formula & case & method & remark & result \\
\hline
yttrium-doped tetragonal HfO$_{2}$ (space group P42/nmc) with Y on 6.25% of its cation sites and compensating vacancies on 1.56% of its O sites & epitaxially strained to the (111) plane of the polar phase at -3% biaxial strain, in its own lowest-energy orientation, single Hf$_{30}$Y$_{2}$O$_{63}$ SQS & r2SCAN+rVV10 & the tetragonal cell is distorted, and is tetragonal only on average & unit-cell volume per cation site 34.03 Å3; average biaxial film stress σ$_{f}$ (compressive negative) 0.1 GPa \\
wurtzite AlN with Lu on 33.3% of the cation sites & (0001) film at -3% biaxial strain, one quasi-random Al32Lu16N48 cell, lowest unconstrained path found for polarization reversal in 48 formula units & r2SCAN+rVV10 & - & V‡ per cation site 24.26 Å3; transition-state c/a ratio 1.691; computed VBM–CBM gap (at the transition state) 3.2 eV \\
wurtzite GaN doped with 41.7% Sc on the cation sites, with the dopants aligned in continuous columns along the c axis & supercell of Ga$_{28}$Sc$_{20}$N$_{48}$, σ$_{ij}$ = 0 for all components & r2SCAN+rVV10 & - & unit-cell volume per cation site 24.88 Å3; c/a axial ratio 1.548; average internal structural parameter u 0.3910 \\
Sc-doped polar orthorhombic (Pca2_1) Hf$_{0.5}$Zr$_{0.5}$O$_{2}$ with Sc on 6.25% of cation sites, compensating vacancies on 1.56% and uncompensated vacancies on 1.56% of the O sites & no applied stress, one SQS realization with cell contents Hf$_{15}$Zr$_{15}$Sc$_{2}$O$_{62}$ & r2SCAN+rVV10 & - & unit-cell volume per cation site 33.47 Å3; mean polar shift of the anions from ideal fluorite positions 0.275 Å \\
wurtzite-type Al$_{0.75}$Sc$_{0.25}$N with gadolinium substituted on 2.08% of the cation sites & zero stress, one Al$_{35}$Sc$_{12}$GdN$_{48}$ SQS supercell, best unconstrained minimum-energy path found for switching 48 f.u. & r2SCAN+rVV10 & 4f levels left out & V‡ per cation site 22.99 Å3; transition-state c/a ratio 1.544; computed VBM–CBM gap (at the transition state) 3.3 eV \\
Ce-substituted Pca2₁ HfO$_{2}$, 12.5% of cation sites & no applied stress, one SQS realization with cell contents Hf$_{28}$Ce$_{4}$O$_{64}$ & r2SCAN+rVV10 & - & unit-cell volume per cation site 34.13 Å3; mean polar shift of the anions from ideal fluorite positions 0.268 Å \\
sodium and aluminum co-doped zinc blende ZnO, 16.7 at.% Na and 16.7 at.% Al on the cation sublattice & no applied stress, one SQS realization with cell contents Zn$_{32}$Na$_{8}$Al$_{8}$O$_{48}$ & r2SCAN+rVV10 & - & unit-cell volume per cation site 23.68 Å3 \\
rock salt AlN with Ga on 8.33% of the cation sites & stress-free, one quasi-random Al44Ga4N48 cell & r2SCAN+rVV10 & - & unit-cell volume per cation site 16.61 Å3 \\
Ga-doped m-Hf$_{0.5}$Zr$_{0.5}$O$_{2}$ (P21/c), 12.5 cat% Ga, with 3.12% compensating O vacancies & epitaxially strained to the (111) plane of the polar phase at 0% biaxial strain, in its own lowest-energy orientation, single Hf$_{14}$Zr$_{14}$Ga$_{4}$O$_{62}$ SQS & r2SCAN+rVV10 & the monoclinic phase is strongly distorted & unit-cell volume per cation site 34.83 Å3; average biaxial film stress σ$_{f}$ (compressive negative) 4.2 GPa \\
rocksalt-structured Al$_{0.75}$Sc$_{0.25}$N with substitutional In at a cation fraction of 2.08% & no applied stress, one SQS realization with cell contents Al$_{35}$Sc$_{12}$InN$_{48}$ & r2SCAN+rVV10 & - & unit-cell volume per cation site 18.32 Å3 \\
neodymium-doped tetragonal HfO$_{2}$ (space group P42/nmc) with Nd on 6.25% of its cation sites and compensating vacancies on 1.56% of its O sites & epitaxially strained to the (111) plane of the polar phase at 0% biaxial strain, in its own lowest-energy orientation, single Hf$_{30}$Nd$_{2}$O$_{63}$ SQS & r2SCAN+rVV10 & the tetragonal cell is distorted, and is tetragonal only on average & unit-cell volume per cation site 33.59 Å3; average biaxial film stress σ$_{f}$ (compressive negative) -0.1 GPa \\
Ti-doped monoclinic ZrO$_{2}$ (P21/c) with 6.25% of cation sites substituted & epitaxially strained to the (111) plane of the polar phase at +3% biaxial strain, in its own lowest-energy orientation, single Zr$_{30}$Ti$_{2}$O$_{64}$ SQS & r2SCAN+rVV10 & - & unit-cell volume per cation site 34.06 Å3; average biaxial film stress σ$_{f}$ (compressive negative) 0.9 GPa \\
Ti-substituted ZnO in the zinc blende structure, 2.08% of cation sites, charge-balanced by empty cation sites (2.08% of cation sites) & no applied stress, one SQS realization with cell contents Zn$_{46}$TiO$_{48}$ & r2SCAN+rVV10 & - & unit-cell volume per cation site 23.42 Å3 \\
nitrogen-doped polar orthorhombic HfO$_{2}$ (space group Pca2_1), N on 6.25% of anion sites, compensating V_O on 3.12% of O sites & supercell of Hf$_{32}$O$_{58}$N$_{4}$, σ$_{ij}$ = 0 for all components & r2SCAN+rVV10 & - & unit-cell volume per cation site 33.13 Å3; mean polar shift of the anions from ideal fluorite positions 0.233 Å \\
rock salt AlN & fully relaxed cell & r2SCAN+rVV10 & - & unit-cell volume per cation site 16.41 Å3 \\
magnesium and hafnium co-doped zinc blende GaN, 8.33 at.% Mg and 8.33 at.% Hf on the cation sublattice & no applied stress, one SQS realization with cell contents Ga$_{40}$Mg$_{4}$Hf$_{4}$N$_{48}$ & r2SCAN+rVV10 & - & unit-cell volume per cation site 23.44 Å3 \\
tetragonal (P42/nmc) Hf0.5Zr0.5O2 with Sn on 6.25% of the cation sites and uncompensated vacancies on 3.12% of the O sites & stress-free, one quasi-random Hf15Zr15Sn2O62 cell & r2SCAN+rVV10 & - & unit-cell volume per cation site 33.43 Å3 \\
monoclinic (P21/c) HfO2 with Gd on 6.25% of the cation sites and compensating vacancies on 1.56% of the O sites & clamped to the polar phase's (111) plane at +2% biaxial strain, in its own lowest orientation, one quasi-random Hf30Gd2O63 cell & r2SCAN+rVV10 & - & unit-cell volume per cation site 33.68 Å3; average biaxial film stress σ$_{f}$ (compressive negative) -3.1 GPa \\
gadolinium-doped tetragonal HfO$_{2}$ (space group P42/nmc) with Gd on 12.5% of its cation sites and compensating vacancies on 3.12% of its O sites & epitaxially strained to the (001) plane of the polar phase at +2% biaxial strain, in its own lowest-energy orientation, single Hf$_{28}$Gd$_{4}$O$_{62}$ SQS & r2SCAN+rVV10 & the tetragonal cell is distorted, and is tetragonal only on average & unit-cell volume per cation site 35.13 Å3; average biaxial film stress σ$_{f}$ (compressive negative) 6.8 GPa \\
La-substituted polar orthorhombic HfO$_{2}$ with La on 6.25% of cation sites and 1.56% of the O sites vacant to compensate it & (111) film, in-plane biaxial strain +2%, a single quasi-random Hf$_{30}$La$_{2}$O$_{63}$ configuration & r2SCAN+rVV10 & - & unit-cell volume per cation site 34.55 Å3; mean polar shift of the anions from ideal fluorite positions 0.255 Å; average biaxial film stress σ$_{f}$ (compressive negative) 6.4 GPa \\
wurtzite-type AlN with indium substituted on 16.7% of the cation sites & (0001)-oriented film at -1% epitaxial strain, biaxial, one Al$_{40}$In$_{8}$N$_{48}$ special quasirandom structure, uniform switching through the hexagonal layered (h-BN-type) phase & r2SCAN+rVV10 & - & V‡ per cation site 20.34 Å3; transition-state c/a ratio 1.517; computed VBM–CBM gap (at the transition state) 3.0 eV \\
antipolar orthorhombic (Pbca) ZrO2 with La on 12.5% of the cation sites, Ge on 6.25% of the cation sites and compensating vacancies on 3.12% of the O sites & stress-free, one quasi-random Zr26La4Ge2O62 cell & r2SCAN+rVV10 & the antipolar phase is strongly distorted & unit-cell volume per cation site 34.90 Å3 \\
Hf$_{0.5}$Zr$_{0.5}$O$_{2}$:Gd,Ce (antipolar Pbca, Gd = 12.5% of cations, Ce = 6.25% of cations, compensating V_O = 3.12% of O sites) & no applied stress, one SQS realization with cell contents Hf$_{13}$Zr$_{13}$Gd$_{4}$Ce$_{2}$O$_{62}$ & r2SCAN+rVV10 & the antipolar phase is strongly distorted & unit-cell volume per cation site 34.56 Å3 \\
polar orthorhombic HfO$_{2}$ (space group Pca2₁) & (011)-oriented layer strained biaxially by -2%, whole-crystal polarization flip in which oxygen goes through the planes of metal atoms, by way of Pbcm & r2SCAN+rVV10 & - & V‡ per cation site 31.79 Å3; computed VBM–CBM gap (at the transition state) 5.0 eV \\